Simulation summary

| Crystal | System | Functional | Remark | Reaction energy ΔE of the surface conversion [eV] |
|---|---|---|---|---|
| bare α-Al2O3(0001) | reaction Al* + GaCl3(g) → [1 Ga in Al's place]* + AlCl3(g) at a top Al atom (originally bonded to 3 O), 1.37 nm² cell | HSE06-D3(BJ)//r2SCAN+rVV10 | not checked against measurements | 1.19 |